Computed values

crystal & symmetry & functional & result \\
\hline
SrAgTe$_{2}$ & I4/mmm & r2SCAN+rVV10 & per-atom electron population of the occupied Ag(4d) states 9.9; band center ε_4d − E$_{F}$ of occupied Ag states -5.71 eV; per-atom electron population of the occupied Te(5s) states 1.9; band center ε_5s − E$_{F}$ of occupied Te states -12.18 eV; per-atom electron population of the occupied Te(5p) states 4.8; band center ε_5p − E$_{F}$ of occupied Te states -3.69 eV \\
Zr$_{2}$Pt$_{3}$ & Cmcm & DFT-r2SCAN & per-atom electron population of the occupied Zr(4d) states 2.9; band center ε_4d − E$_{F}$ of occupied Zr states -3.09 eV; per-atom electron population of the occupied Pt(5d) states 8.9; band center ε_5d − E$_{F}$ of occupied Pt states -3.64 eV \\
Ba$_{2}$PuZrO$_{6}$ & Fm$\bar{3}$m & r2SCAN+U & per-atom electron population of the occupied Zr(4d) states 1.8; centre of gravity of the occupied Zr 4d states with respect to the top of the valence band -3.77 eV; per-atom electron population of the occupied O(2p) states 5.0; centre of gravity of the occupied O 2p states with respect to the top of the valence band -2.75 eV \\
BaCm$_{2}$Si$_{2}$S$_{8}$ & Cc & DFT-r2SCAN & per-atom electron population of the occupied Ba(5p) states 6.0; centre of gravity of the occupied Ba 5p states with respect to the top of the valence band -11.90 eV; Cm 6d orbital occupancy per atom 1.7; Cm 5f orbital occupancy per atom 7.1; centre of the filled Cm 5f band with respect to the valence band maximum -2.54 eV; per-atom electron population of the occupied Si(3p) states 2.2 \\
ScV4Al8 & I4/mmm & DFT-r2SCAN & per-atom electron population of the occupied Sc(3d) states 1.8; band center ε_3d − E$_{F}$ of occupied Sc states -1.53 eV; per-atom electron population of the occupied V(3d) states 4.0; band center ε_3d − E$_{F}$ of occupied V states -1.44 eV; per-atom electron population of the occupied Al(3p) states 2.3; band center ε_3p − E$_{F}$ of occupied Al states -3.07 eV \\
Sc11In9Ga4 & Cmmm & DFT-r2SCAN & per-atom electron population of the occupied Sc(3d) states 1.9; band center ε_3d − E$_{F}$ of occupied Sc states -1.66 eV; per-atom electron population of the occupied In(5s) states 1.1; band center ε_5s − E$_{F}$ of occupied In states -6.12 eV; per-atom electron population of the occupied In(5p) states 2.3; band center ε_5p − E$_{F}$ of occupied In states -2.87 eV \\
Sc$_{2}$NiCu & Fm$\bar{3}$m & DFT-r2SCAN & per-atom electron population of the occupied Sc(3d) states 2.0; band center ε_3d − E$_{F}$ of occupied Sc states -2.03 eV; per-atom electron population of the occupied Ni(3d) states 8.9; band center ε_3d − E$_{F}$ of occupied Ni states -2.01 eV; per-atom electron population of the occupied Cu(3d) states 9.7; band center ε_3d − E$_{F}$ of occupied Cu states -3.49 eV \\
Sb$_{2}$XeF$_{14}$ & P$\bar{1}$ & r2SCAN+rVV10 & per-atom electron population of the occupied F(2p) states 5.5; centre of gravity of the occupied F 2p states with respect to the top of the valence band -2.20 eV \\
Ba$_{4}$FeTi$_{2}$O$_{10}$ & Cmce & r2SCAN+U & per-atom electron population of the occupied Ba(5p) states 5.9; centre of gravity of the occupied Ba 5p states with respect to the top of the valence band -10.99 eV; per-atom electron population of the occupied Fe(3d) states 5.9; centre of gravity of the occupied Fe 3d states with respect to the top of the valence band -3.73 eV; per-atom electron population of the occupied Ti(3d) states 2.0; centre of gravity of the occupied Ti 3d states with respect to the top of the valence band -3.18 eV \\
Hf$_{2}$ZrNi$_{2}$Rh$_{2}$As$_{4}$ & Pm & DFT-r2SCAN & per-atom electron population of the occupied Hf(5d) states 3.1; band center ε_5d − E$_{F}$ of occupied Hf states -2.97 eV; per-atom electron population of the occupied Zr(4d) states 3.1; band center ε_4d − E$_{F}$ of occupied Zr states -2.83 eV; per-atom electron population of the occupied Ni(3d) states 8.9; band center ε_3d − E$_{F}$ of occupied Ni states -2.15 eV \\
Rb2CuFeCl6 & Fm-3m & r2SCAN+U & per-atom electron population of the occupied Rb(4p) states 6.0; centre of gravity of the occupied Rb 4p states with respect to the top of the valence band -10.12 eV; per-atom electron population of the occupied Cu(3d) states 9.7; centre of gravity of the occupied Cu 3d states with respect to the top of the valence band -1.15 eV; per-atom electron population of the occupied Fe(3d) states 5.9; centre of gravity of the occupied Fe 3d states with respect to the top of the valence band -6.53 eV \\
Rb$_{5}$AuP$_{2}$ & P6$_{3}$/mmc & r2SCAN+rVV10 & per-atom electron population of the occupied Rb(4p) states 6.0; centre of gravity of the occupied Rb 4p states with respect to the top of the valence band -12.56 eV; per-atom electron population of the occupied Au(5d) states 9.7; centre of gravity of the occupied Au 5d states with respect to the top of the valence band -4.14 eV; per-atom electron population of the occupied P(3p) states 4.6; centre of gravity of the occupied P 3p states with respect to the top of the valence band -1.14 eV \\
TaV$_{6}$W$_{5}$ & Immm & DFT-r2SCAN & per-atom electron population of the occupied Ta(5d) states 4.1; band center ε_5d − E$_{F}$ of occupied Ta states -1.99 eV; per-atom electron population of the occupied V(3d) states 3.9; band center ε_3d − E$_{F}$ of occupied V states -1.55 eV; per-atom electron population of the occupied W(5d) states 5.1; band center ε_5d − E$_{F}$ of occupied W states -2.16 eV \\
Zn3Cr4PaO12 & Im-3 & r2SCAN+U & per-atom electron population of the occupied Zn(3d) states 9.9; band center ε_3d − E$_{F}$ of occupied Zn states -5.66 eV; per-atom electron population of the occupied Cr(3d) states 4.1; band center ε_3d − E$_{F}$ of occupied Cr states -2.70 eV; per-atom electron population of the occupied Pa(6d) states 1.5; band center ε_6d − E$_{F}$ of occupied Pa states -4.58 eV \\
KNaSi$_{2}$O$_{5}$ & P2$_{1}$/c & DFT-r2SCAN & per-atom electron population of the occupied K(3p) states 6.0; centre of gravity of the occupied K 3p states with respect to the top of the valence band -11.38 eV; per-atom electron population of the occupied Si(3p) states 0.9; centre of gravity of the occupied Si 3p states with respect to the top of the valence band -4.52 eV; per-atom electron population of the occupied O(2p) states 5.2; centre of gravity of the occupied O 2p states with respect to the top of the valence band -2.52 eV \\
Sc$_{5}$HfAg$_{4}$ & P4/mmm & DFT-r2SCAN & per-atom electron population of the occupied Sc(3d) states 1.8; band center ε_3d − E$_{F}$ of occupied Sc states -1.55 eV; per-atom electron population of the occupied Hf(5d) states 3.2; band center ε_5d − E$_{F}$ of occupied Hf states -1.01 eV; per-atom electron population of the occupied Ag(4d) states 9.7; band center ε_4d − E$_{F}$ of occupied Ag states -5.38 eV \\